Computed values

tantalum(III) nitride (TaN) (space group P6̄m2, no. 187), Pd impurity, chemical potentials bounded by the elemental phases or spontaneous vacancy formation, competing compounds not considered
functional: RPBE on r2SCAN geometries
remark: the same calculation in r2SCAN missed its lab check; this route is in doubt
equilibrium activation energy of diffusion by N vacancies, from its most stable site (Ta-rich): 8.52 eV
equilibrium activation energy of diffusion by N vacancies, from its most stable site (N-rich): 14.19 eV